r2SCAN ΔSCF on r2SCAN+rVV10 geometries gives an In atom (in C2H6In; bonded to 2 C, and to 2 O of the surface) of the adsorbed product of the step O-H* + InMe3 → O-InMe2* + CH4 on O-terminated TiN(111) (1 ML of O on the sites of the next N layer, with H on one third of the O atoms) (coverage 1.08 per nm²) (remark: not checked against measurements; an idealized termination; the product may have lower forms) a work-function-corrected In 3d5/2 core-level shift relative to In bonded to 3 C in gaseous InMe3 (adsorbate-free surface Φ added) of -1.78 eV, an initial-state part of the In 3d5/2 shift (relative to In bonded to 3 C in gaseous InMe3, after adding the adsorbate-free surface's work function) of 0.12 eV and a final-state (screening) part of the In 3d5/2 shift (relative to In bonded to 3 C in gaseous InMe3, after adding the adsorbate-free surface's work function) of -1.90 eV. r2SCAN ΔSCF on r2SCAN+rVV10 geometries predicts that an In atom (in C2H6In; bonded to 2 C, and to 3 Pt of the surface) of the adsorbed product of the step InMe3 → InMe2* + Me* on pristine platinum (111) substrate (coverage 0.94 per nm²) (remark: not checked against measurements; the program warned about the relaxation's electronic state; the product may have lower forms) has a work-function-corrected In 3d5/2 core-level shift relative to In bonded to 3 C in gaseous InMe3 (adsorbate-free surface Φ added) of -1.38 eV, an initial-state part of the In 3d5/2 shift (relative to In bonded to 3 C in gaseous InMe3, after adding the adsorbate-free surface's work function) of 1.36 eV and a final-state (screening) part of the In 3d5/2 shift (relative to In bonded to 3 C in gaseous InMe3, after adding the adsorbate-free surface's work function) of -2.74 eV. PBEsol ΔSCF on r2SCAN+rVV10 geometries gives an In atom (in C2H6InO; bonded to O and C, and to 2 O of the surface) of the adsorbed product of the step O-InEt2* + H2O → O-InEt(OH)* + C2H6 (earlier: InEt3 binds at O-H and loses Et as C2H6) on (0001) face of wurtzite-structure ZnO after hydroxylation, carrying 5.6 OH bridges per nm² (coverage 0.92 per nm²) (remark: not checked against measurements; the slab has an unscreened polarization field; the product may have lower forms) a core-level In 3d5/2 binding-energy shift (relative to In bonded to 3 C in gaseous InEt3) of -2.41 eV. r2SCAN ΔSCF on r2SCAN+rVV10 geometries gives a surface In atom (bonded to 5 O, and to O of the adsorbate; 1.4 Å below the adsorbate-free surface's top heavy atom; one of 2 alike) beside the adsorbed product of the step OH* + CF3COOH → O2CCF3* + H2O on hydroxylated bixbyite In2O3(111), with 3.4 bridging OH per nm² (coverage 0.56 per nm²) (remark: its lab check passed, but had no case like this; the product may have lower forms) an E_B(In 3d5/2) − E_B(substrate In 3d5/2) of 0.21 eV, an initial-state component of the In 3d5/2 binding energy shift with respect to the substrate line of 0.08 eV and a final-state relaxation term in BE(In 3d5/2) − BE(substrate In 3d5/2) of 0.13 eV. r2SCAN ΔSCF on r2SCAN+rVV10 geometries gives an In atom (in CH3In; bonded to C, and to Si and Ge of the surface) of reacted InMe3 (split into CH3In (on Ge and Si), CH3 (on Ge) and CH3 (on Si)) on (100)-oriented Si0.5Ge0.5 with a bare surface (tilted dimers, p(2×2) superstructure) (coverage 0.82 per nm²) (remark: not checked against measurements; one random arrangement of the alloy; other products may be lower) an In 3d5/2 core-level shift vs. In bonded to 3 C in gas-phase TMIn of -1.16 eV, an initial-state contribution to the In 3d5/2 core-level shift relative to In bonded to 3 C in gaseous InMe3 of 1.52 eV and a ΔBE_FS of In 3d5/2 relative to In bonded to 3 C in gaseous TMIn of -2.68 eV. PBEsol ΔSCF on r2SCAN+rVV10 geometries predicts that an In atom (in CH3In; bonded to C, and to 3 Si and 3 Co of the surface) of reacted InMe3 (split into CH3In (on Co and Si), CH3 (on Co and Si) and CH3 (on Si)) on adsorbate-free (111) surface of CoSi2 with Si/Co/Si as its top three atomic layers (coverage 0.91 per nm²) (remark: not checked against measurements; other products may be lower) has a work-function-corrected In 3d5/2 core-level shift relative to In bonded to 3 C in gaseous InMe3 (adsorbate-free surface Φ added) of -1.32 eV. RPBE ΔSCF on r2SCAN+rVV10 geometries predicts that an In atom (bonded to Si of the surface) of reacted InCl3 (split into In (on Si) and 3 × Cl (on Ti)) on pristine (001) facet of C54-type TiSi2 (coverage 0.64 per nm²) (remark: not checked against measurements; the thin slab distorts; the surface is metastable, as it has a lower form; other products may be lower) has an In 3d5/2 BE shift from In with 3 bonded Cl neighbors in InCl3 vapor (WF of the adsorbate-free surface added) of -4.89 eV. PBEsol ΔSCF on r2SCAN+rVV10 geometries gives an In atom (bonded to 3 Cl, and to O of the surface) of intact adsorbed InCl3 on Si(100)-(2×1) with every dimer capped by one OH and one H, the OH groups aligned on one side of the row (coverage 0.85 per nm²) (remark: not checked against measurements; the surface is metastable, as it has a lower form; less sure, as electrons probably drifted into a level that the hole pulls down) a ΔE_B(In 3d5/2) relative to In bound to 3 Cl in InCl3(g) of -2.89 eV. r2SCAN ΔSCF on r2SCAN+rVV10 geometries predicts that a surface In atom (bonded to 3 As, and to S of the adsorbate; 0.2 Å below the adsorbate-free surface's top heavy atom) beside the adsorbed product of the step H2S → SH* + H* (H2S dissociates at a bond to H) on bare (110) face of InAs (coverage 0.64 per nm²) (remark: its lab check passed, but had no case like this; the product may have lower forms) has an E_B(In 3d5/2) − E_B(substrate In 3d5/2) of -0.06 eV, an initial-state component of the In 3d5/2 binding energy shift with respect to the substrate line of -0.33 eV and a final-state relaxation term in BE(In 3d5/2) − BE(substrate In 3d5/2) of 0.27 eV. RPBE ΔSCF on r2SCAN+rVV10 geometries gives an In atom (bonded to 4 W of the surface) of reacted InCl3 (split into In (on W) and 3 × Cl (on W)) on pristine tungsten (110) substrate (coverage 0.88 per nm²) (remark: not checked against measurements; other products may be lower) an In 3d5/2 BE shift from In with 3 bonded Cl neighbors in InCl3 vapor (WF of the adsorbate-free surface added) of -5.14 eV. HSE06 ΔSCF on r2SCAN+rVV10 geometries gives an In atom (in C2H6In; bonded to 2 C, and to 2 O of the surface) of the adsorbed product of the step O-H* + InMe3 → O-InMe2* + CH4 on hydroxylated monoclinic ZrO2(-111), with 2.3 terminal OH, 2.3 bridging OH and 2.3 H2O per nm² (coverage 0.75 per nm²) (remark: not checked against measurements; the product may have lower forms) an In 3d5/2 core-level shift vs. In bonded to 3 C in gas-phase TMIn of -1.03 eV.